Calculated properties

r2SCAN+rVV10 predicts that benzene adsorbed on Si(100)-(2×1), with one Cl on each dimer atom (coverage 0.85 per nm², intact) has a shortest adsorbate-surface C(ads)···Cl(surf) contact (non-bonded) of 3.45 Å.